First-principles data

According to r2SCAN+rVV10, TaSi2(0001)/PdCoO2(01-15) has a W_sep of 3.89 J m-2, a shortest nearest-neighbor distance across the interface of 1.75 Å and a contact potential difference Φ(TaSi2) − Φ(PdCoO2) of 0.0359 eV.
According to r2SCAN+rVV10, BaZrO3(100)/MoO3(100) has a W_sep of 0.473 J m-2, a shortest nearest-neighbor distance across the interface of 2.44 Å and an interface dipole barrier of -1.05 eV.
At the r²SCAN level, InAs(100) contacted by Mg shows an interfacial energy per unit area (γ_int) of -0.521 J m-2.
According to r2SCAN+rVV10 with HSE06 band edges, ZnSnAs2(110)/cubic CdS(110) has an Ev(ZnSnAs2) - Ev(CdS) of 1.43 eV and an Ec(ZnSnAs2) - Ec(CdS) of -0.0380 eV.
At the r2SCAN+rVV10 level, CdBr2(0001)/BaCl2(001) shows a W_sep of 0.195 J m-2, a shortest nearest-neighbor distance across the interface of 3.35 Å and an interface dipole barrier of -0.255 eV.
At the r2SCAN+rVV10 level, P213 RhSi(111) on C2/m Pt3Si(11-1), fit 2 shows a W_sep of 3.59 J m-2, a shortest nearest-neighbor distance across the interface of 2.25 Å and a contact potential difference Φ(RhSi) − Φ(Pt3Si) of -0.436 eV.
According to r²SCAN, the (112) surface of Co6InGe (P4/mmm) has a surface energy σ of 1.53 J m-2.
According to r2SCAN+rVV10 with HSE06 band edges, KBr(110)/GaAs(110) has an Ev(KBr) - Ev(GaAs) of -2.47 eV and an Ec(KBr) - Ec(GaAs) of 1.74 eV.
At the r2SCAN+rVV10 level, TbHg(100)/NbGa3(112) shows a W_sep of 2.93 J m-2, a shortest nearest-neighbor distance across the interface of 2.82 Å and a contact potential difference Φ(TbHg) − Φ(NbGa3) of -1.01 eV.
At the r2SCAN+rVV10 level, bilayer VCl2 shows a work of separation W_sep of 0.204 J m-2, a shear stiffness Ks of 12.8 GPa/nm and a vertical separation Δz from the lower layer's top atom to the upper layer's bottom atom of 3.03 Å.
At the r2SCAN+rVV10 level, AuAl2(111)/single-layer Bi2Te3 shows an unrelaxed work of adhesion of 0.765 J m-2, a vertical separation dz at the interface of 2.75 Å, a contact work function of 4.39 eV and a shift of the vacuum level caused by the 2D overlayer of -0.231 eV.
At the r2SCAN+rVV10 level, AgScO2(0001)/6H SiC(0001)B shows a W_sep of 2.91 J m-2, a shortest nearest-neighbor distance across the interface of 1.68 Å and an interface dipole barrier of -3.15 eV.
According to r²SCAN, Ba2Ga3Ge (P-6m2) has a strain ε of the best symmetry-retaining coincidence lattice with GaN(0001) of 15.9 % and an area of the smallest interface cell matching the GaN(0001) substrate to within 2% of 114 Å².
At the r2SCAN+rVV10 level, CoAsS(010)/SrWO4(001) shows a W_sep of 1.10 J m-2, a shortest nearest-neighbor distance across the interface of 2.14 Å and an interface dipole barrier of 0.944 eV.
According to r2SCAN+rVV10 with HSE06 band edges, ZrSiO4(110)/SnTe(100) has an Ev(ZrSiO4) - Ev(SnTe) of -5.15 eV and an Ec(ZrSiO4) - Ec(SnTe) of 1.09 eV.
According to HSE06 + spin-orbit coupling, the GaP0.875As0.125/Ga0.875In0.125P heterojunction (substrate: Ga0.875In0.125P(001)) has an Ec(In0.125Ga0.875P) - Ec(GaAs0.125P0.875) of 0.0422 eV, an Ev(GaAs0.125P0.875) - Ev(In0.125Ga0.875P) of 0.0766 eV, a calculated bandgap of GaP0.875As0.125 of 2.08 eV and a calculated bandgap of Ga0.875In0.125P of 2.20 eV.